DFT results

formula	space group	system	theory	harmonic average of the effective mass of holes over crystal directions [mₑ]
ordered Ga<sub>0.75</sub>Al<sub>0.25</sub>As	Amm2, no. 38	at 1.5 GPa	GLLB-SC	0.158